Calculated properties

Crystal & Space group & Case & Functional & Remark & ²⁹Si Fermi contact term [MHz] & Anisotropic ²⁹Si hyperfine constant b (A∥ = a + 2b) [MHz] \\
\hline
diamond cubic Si & Fd-3m & Ge on Si's site next to a vacancy of Si, charge -1, spin 3/2, about C3v symmetry, nucleus: Si with 4 Si at 2.36 to 2.37 Å, 3.94 Å from the atom with the most spin, mean of 6 alike & r2SCAN on HSE06 geometries & the ground state is unsure; the isotropic part lacks core polarization & -9.45 & -1.41 \\